According to GGA-PBE, Co2NiTiSi2 (space group No. 26) (superlattice period 1 + 1) (remark: doubtful: it includes the strain energy of another functional's geometry) has an energy of formation of -0.57 eV per atom. According to SevenNet-0 (machine-learned potential), CoAgCu2 (space group I4/mmm) (remark: not the ground state; doubtful: it relaxed to a cell whose proportions differ from the given one's by over 8%) has an energy of formation of 0.27 eV per atom.